Calculated properties

When Ga3Al2As2P3 (Cm) is calculated with PBE (remark: doubtful: the cell isn't fully relaxed), the hole mass (harmonic mean over directions) is 0.205 m_e and the energy of mixing from Ga3Al2P5 and Ga3Al2As5 in the Cm structure is 12.27 meV/atom. We ran GLLB-SC on W3MoS5TeSe2 (Pm) and found that its hole mass (harmonic mean over directions) is 0.956 m_e.